At the harmonic transition-state theory on optB88-vdW//rev-vdW-DF2 level, the reaction BHOC(CH3)(CHC(CH3)(O))* → acac* + BH* on Ir(211) (acac: acetylacetonate) (remark: the same calculation in rev-vdW-DF2 missed its lab check on barriers) shows a base-10 logarithm of the forward reaction rate constant in s⁻¹ at 200 °C of 3.4, a base-10 logarithm of the forward reaction rate constant in s⁻¹ at 300 °C of 5.0, a base-10 logarithm of the forward reaction rate constant in s⁻¹ at 400 °C of 6.2 and a base-10 logarithm of the per-site reverse rate constant in s⁻¹ at 300 °C and unit coverages of 2.3.
At the r2SCAN+rVV10 level, SnCl<sub>4</sub> adsorbed on the clean, buckled-dimer Ge(100)-p(2×2) surface (molecular adsorbate, areal density 0.78 nm⁻²) (remark: partly dissociated, with a bond stretched by over 18%; the gap nearly closes, so it's sensitive to the cell and method; at best metastable, as a reacted form is lower in r2SCAN+rVV10) shows a surface preparation energy (distortion to the adsorption geometry) of 1.17 eV, a ΔE<sub>def</sub> of the adsorbate of 5.30 eV, an E<sub>int</sub> between the deformed adsorbate and surface of -9.40 eV, a nonlocal dispersion contribution to the adsorption energy of -0.53 eV, a zero-point energy change upon adsorption (ΔZPE) of -0.01 eV and a maximum adsorbate vibrational wavenumber (harmonic approximation) of 293 cm⁻¹.
According to r2SCAN+rVV10, the Cu(111)/double-layer graphene coincidence interface containing Al (one solute in every 0.66 nm², 12:13 surface cells coincident, 16.1° twist, graphene lattice strained by -1.5% and -1.5%) (remark: the same calculation in r2SCAN missed its lab check; an idealized interface, with no sites tried inside the graphene) has a change in Griffith work of interfacial separation per solute atom (Rice-Wang, negative if embrittling), solute on the copper fracture surface of -0.14 eV and a Δ(2γ_int), solute on the Cu fracture surface of -0.03 J/m2.
According to transition-state theory on r2SCAN+rVV10, the reaction [C5H4N]* + Hf(OtBu)4 → OtBu* + [C5H4N]Hf(OtBu)3* (Hf(OtBu)4 = tetrakis(tert-butoxo)hafnium) at a full inhibitor layer of pyridine (bound by pyridine → C5H4N* + ½ H2; 4.7 per nm²), less one molecule per cell, on bare Cu(111) (1.48 nm² cell, gas at 10 Pa) (remark: not checked against measurements; a surface atom is drawn up, over an unknown barrier; from a constrained structure, not a true saddle; with estimated vibrations) has a log10 of the frequency factor for reaction of the adsorbed molecule in s⁻¹ at 250 °C of 12.7 and a common logarithm of the forward reaction rate coefficient (per second, from the adsorbed state) at 250 °C of -18.3.
At the DFT (PBEsol) level, polar orthorhombic HfO<sub>2</sub> (space group Pca2₁) ((101)-oriented layer strained biaxially by -2%, whole-crystal polarization flip by way of the tetragonal polymorph) (remark: not checked against measurements) shows an energy barrier to polarisation reversal, ΔE<sub>b</sub> of 79.6 meV per formula unit and a switched charge density along c divided by two (P<sub>s</sub>) of 58.3 μC/cm2.
At the r2SCAN meta-GGA level, a Zn atom (bonded to 4 O; 3.21 Å from the defect) at an O vacancy (charge 0; the missing O was bonded to 1 In, 1 Ga and 2 Zn; nearest metals Ga at 1.7 Å, In at 1.9 Å, Zn at 2.0 Å, Zn at 2.6 Å and Ga at 2.8 Å) in amorphous 2:1:3 indium-gallium-zinc oxide (remark: such values missed their lab check; a learned potential made the glass; it may ionize in a larger cell) shows a C_Q(⁶⁷Zn) of 18.1 MHz and a quadrupolar asymmetry of 0.20.
According to r2SCAN+rVV10, adsorbed Co(CO)<sub>3</sub>(NO) on clean CoSi<sub>2</sub>(111) with a Si–Co–Si triple layer as the outermost layer (molecular adsorbate, areal density 0.91 nm⁻²) (remark: at best metastable, as a reacted form is lower in r2SCAN+rVV10) has a surface preparation energy (distortion to the adsorption geometry) of 0.37 eV, a ΔE<sub>def</sub> of the adsorbate of 3.79 eV, an E<sub>int</sub> between the deformed adsorbate and surface of -5.96 eV and a nonlocal dispersion contribution to the adsorption energy of -0.59 eV.
At the optB88-vdW//r2SCAN+rVV10 level, the reaction Mo(MeCp)(CO)2(NO) → C8H6MoNO3* + H* (by C-H scission; Mo(MeCp)(CO)2(NO) = dicarbonyl(methylcyclopentadienyl)(nitrosyl)molybdenum) on pristine Pt(111) (A = 1.07 nm² per cell) (remark: r2SCAN+rVV10 missed its lab check on barriers; its electronic state is in doubt) shows a surface reaction barrier starting from the adsorbed state of 0.93 eV and an apparent activation energy relative to the separated reactants of -1.81 eV.
According to PBE0-D3(BJ), the gas-phase reaction Ga(NEt2) → Ga(NHEt) + C2H4 (remark: not checked against measurements; a lower saddle may have been missed) has an enthalpy of activation at 298 K (one step) of 266.7 kJ/mol and a one-step entropy change on activation at 298 K and 1 bar of 7 J/(mol K).
According to B2GP-PLYP-D3(BJ)//ωB97X-D3(BJ), gaseous MoF3Cl3 (name: trichlorotrifluoromolybdenum) (remark: not checked against measurements; spin-contaminated) has a vertical ionization energy of 11.82 eV.
At the HSE06 on r2SCAN geometries level, an O atom (bonded to 3 Ga; 3.21 Å from the defect) at interstitial H (charge -1; as H on metal; nearest metals Ga at 1.6 Å, Ga at 2.2 Å, Ga at 3.2 Å, Ga at 3.3 Å and In at 3.4 Å) in amorphous In-Ga-Zn oxide (In:Ga:Zn = 1:4:1) (remark: such values missed their lab check; a learned potential made the glass; usually not the lowest form at this charge; includes a lasting rearrangement of the glass) shows a C_Q(¹⁷O) of 5.57 MHz.
At the transition-state theory on optB88-vdW//r2SCAN+rVV10 level, bis(ethylcyclopentadienyl)ruthenium adsorbed on a full inhibitor layer of (dimethylamino)trimethylsilane (bound by SiMe3(NMe2) → SiC5H14N* + ½ H2; 2.0 per nm²) on pristine W(110) (A = 1.48 nm² per cell) (remark: not checked against measurements; with estimated vibrations) shows an Arrhenius desorption activation energy of the intact molecule at 250 °C of 0.76 eV, a log10 of the first-order rate constant for molecular desorption in s⁻¹ at 150 °C of 9.2, a log10 of the first-order rate constant for molecular desorption in s⁻¹ at 250 °C of 11.0 and a log10 of the first-order rate constant for molecular desorption in s⁻¹ at 350 °C of 12.1.
At the HSE06 on r2SCAN geometries level, a Zn atom (bonded to 4 O and 1 H; to 4 O without the defect; 1.65 Å from the defect) at an O vacancy holding two H (charge 0; as two H on metals; the missing O was bonded to 1 Ga and 2 Zn; nearest metals Zn at 1.5 Å, Zn at 2.7 Å, Zn at 2.8 Å, Zn at 3.5 Å and Ga at 3.5 Å) in amorphous InGaZnO<sub>4</sub> (remark: such values missed their lab check; a learned potential made the glass; the structure isn't a minimum in HSE06; includes a lasting rearrangement of the glass; the sign means little, as η is near 1) shows a C_Q(⁶⁷Zn) of -16.5 MHz.
According to r2SCAN+rVV10, a substrate-free ZrO<sub>2</sub> film 6 cation layers thick, cut parallel to the (100) plane of the non-polar Pbcn crystal (indexing cell: 5.0 × 5.6 × 5.2 Å, adsorbates: none) (remark: not checked against measurements) has an E<sub>rel</sub> of the parent crystal (reference: bulk monoclinic P21/c) of 142.5 meV per cation.
According to r2SCAN+rVV10, scandium-doped Hf<sub>0.5</sub>Zr<sub>0.5</sub>O<sub>2</sub>, antipolar orthorhombic phase (Pbca), 6.25% of cation sites doped, 1.56% of oxygen sites vacant as compensation (in-plane lattice fixed to the polar phase's (111) plane at +3% biaxial strain, most stable orientation of this phase, one Hf<sub>15</sub>Zr<sub>15</sub>Sc<sub>2</sub>O<sub>63</sub> special quasirandom structure) has a cell volume per cation of 34.49 Å3 and a σ<sub>in</sub>-plane, mean (+ tensile, − compressive) of 10.3 GPa.
At the r2SCAN meta-GGA level, an O vacancy with added H near the interface of amorphous Al2O3 on amorphous InGaZnO4 (0.4 Å into the amorphous Al2O3 from interface 2) (remark: one site in one model; one charge is only metastable; the passivant doesn't stay bonded at the defect; includes a wider rearrangement of the stack; an unsure charge correction; the same calculation in HSE06 missed its lab check) shows an ε(+3/+2) − E<sub>VBM</sub>, a-InGaZnO<sub>4</sub> of 3.28 eV and an ε(+3/+1) − E<sub>VBM</sub>, a-InGaZnO<sub>4</sub> of 2.29 eV.
According to r2SCAN ΔSCF, Si on Al's site next to a vacancy of O in alpha-Al2O3 (R-3c) (charge -1, atom: O with 1 Si at 1.84 Å and 3 Al at 1.86 to 2.14 Å, 1.8 Å from the defect) (remark: such values missed their lab check) has a change in oxygen 1s binding energy from its perfect-crystal value of -0.03 eV, an initial-state component of the oxygen 1s XPS chemical shift, referenced to the defect-free host of 0.33 eV and a final-state relaxation contribution to the O 1s BE shift from the perfect-lattice value of -0.36 eV.
At the r2SCAN meta-GGA level, a freestanding 4.01 nm thick membrane with (111) surface orientation, made of scandium trialuminide (Pm-3m, no. 221) (17-atomic-layer-thick film) (remark: this method missed its lab check on elements' work functions) shows a work function of 4.38 eV.
According to RPBE at r2SCAN's lattice, the N-Li pair (N<sub>O</sub>–Li<sub>Ga</sub>) in β-gallium sesquioxide (C2/m, no. 12) (q = 0, 6-coordinate Ga and 3-coordinate O sites, point group C1) has a nitrogen–oxygen bond distance in the defect center of 1.376 Å and a mean separation of the defect's lithium atom from 2 neighbouring oxygen atoms of 1.944 Å.
According to HSE06-D3(BJ)//r2SCAN+rVV10, the reaction Mo(C6H6)2 → Mo(C6H6)* + C6H6 on AlN(0001), with NH2 on three in four of the top Al atoms and NH3 on the rest (1.00 nm² cell) (remark: r2SCAN+rVV10 missed its lab check on barriers; a lower path may exist; from a constrained structure, not a true saddle; the polar slab has an unscreened field) has a surface reaction barrier starting from the adsorbed state of 2.36 eV.
According to a mean-field microkinetic model on r2SCAN+rVV10//rev-vdW-DF2 (worse than guessing on published processes), thermal ALD of RuAl on Al-terminated RuAl(100) from Ru(Me-amd)2(CO)2, then AlH3(N(CH3)3) (doses: 10 Pa for 2 s then 100 Pa for 10 s, with 5 s purges, Me-amd: N,N'-dimethylacetamidinate) (remark: this model missed its lab check; depends on steps whose barriers are unknown; growth from the precursor alone may be false; the precursor already loosens a ligand as it lands; the model has no sink for the precursor's carbon, so any that stays limits growth; some by-products' volatility is assumed; no growth of RuAl, with solid Al2O3 favoured; that may be false, as this functional puts deposition too far uphill; not yet steady) has a net growth per cycle (GPC) of Al at 200 °C of 0.035 atoms/nm² and a net growth per cycle (GPC) of Ru at 200 °C of 0.00 atoms/nm².
At the HSE06 on r2SCAN geometries level, an O atom (bonded to 1 Ga and 2 Zn; 3.93 Å from the defect) at an O vacancy holding two H (charge +2; as one H on metal and a hydroxyl; the missing O was bonded to 2 Ga and 2 Zn; nearest metals Ga at 1.8 Å, Zn at 2.2 Å, Ga at 2.3 Å, Zn at 2.5 Å and Ga at 3.2 Å) in amorphous Ga-Zn oxide (Ga:Zn = 5:1) (remark: such values missed their lab check; a learned potential made the glass) shows a C_Q(¹⁷O) of 5.87 MHz.
At the r2SCAN on r2SCAN+rVV10 geometries level, a C atom (bonded to H and 2 C, and to Si of the surface) of intact adsorbed RuCp2 on Si(100)-p(2×2) (clean, buckled dimers) (coverage = 0.85/nm2) (remark: partly dissociated, with a bond stretched by over 18%) shows a Q<sub>Bader</sub> of C (ground state) of -0.59 e, a Bader charge of C with the core hole (hole charge included) of -1.29 e and an extra electrons in the adsorbate's Bader volumes with the core hole relative to the ground state (overestimate of charge transfer) of 0.34.
At the DFT (PBEsol) level, tungsten impurity at the (11-23)[1-100] symmetric tilt boundary in hexagonal close-packed ruthenium (area per solute atom of 0.83 nm²) (remark: only its sign in r2SCAN was checked against measurements) shows a Rice-Wang change in cleavage work per impurity atom (negative when embrittling), impurity left in place on cleavage of 0.56 eV.